compound; system; functional; remark; result
a single Zr adatom at a close-packed step of Mo(110); -; r2SCAN+rVV10; the slab's magnetism may be an artefact; adatom energy at the step bottom relative to the terrace -0.988 eV
lithium- and hafnium-codoped wurtzite GaN, with 8.33% and 16.7% of cation sites occupied, respectively; zero stress, single Ga36Hf8Li4N48 SQS, homogeneous polarization switching via the nonpolar h-BN-like phase; r2SCAN+rVV10; -; "volume per cation at the transition state 22.99 Å^3; saddle-point c/a ratio 1.353; calculated band gap (at the transition state) 1.38 eV"
gaseous P(tBu); name: (tert-butyl)phosphorus; binary-encounter-Bethe (BEB) theory on G0W0 levels//ωB97X-D3(BJ); not checked against measurements; "total electron-impact ionization cross section at 10 eV 0.261 Å²; total electron-impact ionization cross section at 12 eV 0.983 Å²; total electron-impact ionization cross section at 15 eV 2.67 Å²; total electron-impact ionization cross section at 20 eV 6.33 Å²; total electron-impact ionization cross section at 30 eV 11.4 Å²; total electron-impact ionization cross section at 50 eV 15.2 Å²"
OH-passivated Si(111) with one OH per outermost Si atom; etch step (*Si)3Si(OH) + H2O(g) + H2O(g) → (*Si)2Si(OH)2 + *SiH + H2O(g) (H2O breaking the Si-Si back bond, with a second H2O as the proton's relay), 1.15 nm² surface cell; HSE06-D3(BJ)//r2SCAN+rVV10; "r2SCAN+rVV10 missed its lab check on barriers; a barrierless path may exist; a higher saddle may lie on the way; the saddle covers only a later part of the step; the saddle covers only part of the step"; backward activation energy Ea,b (adsorbed products as reference) 1.93 eV